Computed values

According to HSE06, carbon substituting for silicon in quartz (silica) (space group No. 154) (charge -1, spin 1/2, about C1 symmetry, nucleus: O with 2 Si at 1.60 to 1.61 Å, 3.78 Å from the atom with the most spin) (remark: this charge is never the stable one) has a principal component of A(¹⁷O) with the smallest absolute value of -7.20 MHz, a ¹⁷O principal hyperfine coupling constant (middle by magnitude) of -7.25 MHz, a ¹⁷O principal hyperfine coupling constant (largest in magnitude) of -9.07 MHz and an A<sub>iso</sub>^core(¹⁷O) of 0.21 MHz.
According to HSE06, Al on Hf's site next to N on O's site in monoclinic HfO2 (space group P21/c) (charge +1, spin 1/2, on the O site with 3 Hf at a mean 2.08 Å, about C1 symmetry, nucleus: O with 1 Al at 1.87 Å and 2 Hf at 2.07 to 2.10 Å, 2.47 Å from the atom with the most spin) (remark: this charge is never the stable one) has a principal component of A(¹⁷O) with the smallest absolute value of -14.8 MHz, a ¹⁷O principal hyperfine coupling constant (middle by magnitude) of -15.1 MHz, a ¹⁷O principal hyperfine coupling constant (largest in magnitude) of -30.5 MHz and an A<sub>iso</sub>^core(¹⁷O) of 3.80 MHz.